{"compound": "Hf2GeSiO8", "space_group": "I-4", "system": "Zr substituting for Hf (site 1 of 2), 1 in 4", "method": "MACE-MPA-0 (machine-learned potential)", "substitution energy [eV]": 0.5}
{"compound": "Sn2Si3Ge5", "space_group": "I-4m2, no. 119", "system": "substitutional aluminum on the silicon site (AlSi) (site 1 of 2), 1 in 9", "method": "DFT (r2SCAN)", "remark": "doubtful: it includes the strain energy of another functional's geometry", "substitution energy [eV]": 0.1}
{"compound": "chalcopyrite BeGeP2", "system": "substitutional lithium on the beryllium site (LiBe), 1 in 8", "method": "MACE-MPA-0 (machine-learned potential)", "substitution energy [eV]": 0.6}
{"compound": "3C-carborundum", "system": "substitutional aluminum on the silicon site (AlSi), 1 in 27", "method": "DFT-PBE", "substitution energy [eV]": 1.7}
{"compound": "Sn2GeSi5", "space_group": "R3m, no. 160", "system": "substitutional aluminum on the silicon site (AlSi) (next to 4 Si), 1 in 20", "method": "DFT (r2SCAN)", "substitution energy [eV]": 0.3}
{"compound": "Zr3CN", "space_group": "R3c, no. 161", "system": "substitutional sulfur on the nitrogen site (SN), 1 in 6", "method": "DFT-PBEsol", "substitution energy [eV]": 0.8}
{"compound": "Ge5Si", "space_group": "Cm", "system": "Sb substituting for Ge (next to 2 Ge and 2 Si), under +1% of biaxial strain in the (001) plane, 1 in 25", "method": "DFT-PBEsol", "remark": "doubtful", "substitution energy [eV]": 0.8}
{"compound": "Bi2InSbTe6", "system": "substitutional phosphorus on the tellurium site (PTe) (site 2 of 6) in a sheet, 1 in 12", "method": "DFT-PBEsol", "substitution energy [eV]": 1.3}